Cd2Mg2STe2Se (space group Amm2, #38) by PBEsol => enthalpy of formation -0.75 eV per atom